r2SCAN+rVV10 shifted to the HSE06 gap predicts that C18H14FNO3S (space group P-1, no. 2) has a refractive index at 589 nm (at 52° from c) of 1.72, a refractive index at 589 nm (at 39° from b) of 1.80 and a refractive index at 589 nm (at 39° from c) of 1.90.
r2SCAN+U shifted to the HSE06 gap predicts that RhFe3Zn2O8 (space group R-3m, no. 166) has a refractive index at 589 nm (across c) of 2.34 and a refractive index at 589 nm (along c) of 2.48.
r2SCAN shifted to the HSE06 gap predicts that Sr6BiAl(BO3)6 (space group R-3) has a refractive index at 589 nm (across c) of 1.79 and a refractive index at 589 nm (along c) of 1.82.
r2SCAN+rVV10 shifted to the HSE06 gap gives C9H10ClNO3S (space group P-1, no. 2) a refractive index at 589 nm (at 20° from b) of 1.61, a refractive index at 589 nm (at 40° from a) of 1.78 and a refractive index at 589 nm (at 27° from c) of 1.90.
r2SCAN+U shifted to the HSE06 gap predicts that VMnMgO4 (space group C2221, no. 20) has a refractive index at 589 nm (along a) of 2.52, a refractive index at 589 nm (along b) of 2.20 and a refractive index at 589 nm (along c) of 2.14.
r2SCAN+rVV10 shifted to the HSE06 gap gives BiTeI (space group P63mc, no. 186) a refractive index at 589 nm (across c) of 4.60 and a refractive index at 589 nm (along c) of 3.88.
r2SCAN+rVV10 shifted to the HSE06 gap predicts that C12H10O4S2 (space group P-1) has a refractive index at 589 nm (at 27° from a) of 1.59, a refractive index at 589 nm (at 31° from b) of 2.02 and a refractive index at 589 nm (at 29° from c) of 2.69.
r2SCAN shifted to the HSE06 gap predicts that Fe2Sr2As2N (space group C2/m, no. 12) has a refractive index at 589 nm (at 4° from c) of 3.27, a refractive index at 589 nm (along b) of 3.91 and a refractive index at 589 nm (nearly perpendicular to the bc plane) of 4.48.
r2SCAN+rVV10 shifted to the HSE06 gap gives GaLaBr4 (space group C2/m, no. 12) a refractive index at 589 nm (perpendicular to the bc plane) of 2.00, a refractive index at 589 nm (along b) of 2.11 and a refractive index at 589 nm (along c) of 2.19.
r2SCAN+U shifted to the HSE06 gap predicts that Fe2YBa3O9 (space group P3m1, no. 156) has a refractive index at 589 nm (across c) of 2.17 and a refractive index at 589 nm (along c) of 2.26.
r2SCAN+rVV10 shifted to the HSE06 gap gives YSr2KBr8 (space group P2/m, no. 10) a refractive index at 589 nm (at 28° from c) of 1.75, a refractive index at 589 nm (at 28° from a) of 1.77 and a refractive index at 589 nm (along b) of 1.78.
r2SCAN+rVV10 shifted to the HSE06 gap predicts that AgCsPS3 (space group C2/m, no. 12) has a refractive index at 589 nm (at 7° from a) of 2.20, a refractive index at 589 nm (along b) of 2.26 and a refractive index at 589 nm (nearly perpendicular to the ab plane) of 2.27.
r2SCAN shifted to the HSE06 gap predicts that LiEu2Al(CN2)4 (space group C2/c) has a refractive index at 589 nm (at 30° from c) of 1.70, a refractive index at 589 nm (at 60° from a) of 2.00 and a refractive index at 589 nm (along b) of 2.40.
r2SCAN+U shifted to the HSE06 gap predicts that VMgCaF6 (space group P-31c, no. 163) has a refractive index at 589 nm (across c) of 1.46 and a refractive index at 589 nm (along c) of 1.45.
r2SCAN+U shifted to the HSE06 gap predicts that NbTi2O6 (space group P-31m, no. 162) has a refractive index at 589 nm (across c) of 2.51 and a refractive index at 589 nm (along c) of 2.30.
r2SCAN shifted to the HSE06 gap predicts that CaSeO4 (space group P21/c, no. 14) has a refractive index at 589 nm (at 57° from a) of 1.68, a refractive index at 589 nm (at 26° from c) of 1.73 and a refractive index at 589 nm (along b) of 1.73.